{"compound": "Hf6NiAlSb", "space_group": "I4cm", "method": "r2SCAN", "magnetization M [Bohr magnetons per atom]": 0.0}
{"compound": "Th4SnO6", "space_group": "I4/mmm, #139", "method": "r2SCAN", "bulk modulus K [GPa]": 146}